Simulation summary

According to EAM (force field), Co2Ni3Cu2 (Cm) (+1.6% uniaxial strain along [001]) has a strain energy of 1.168 meV per atom and a uniaxial stress (+ tensile, − compressive) of 2.067 GPa.
At the GGA-PBE level, Cr6Co7Ga16 (Fm-3m) shows a net magnetic moment μ of 0.58 Bohr magnetons per atom.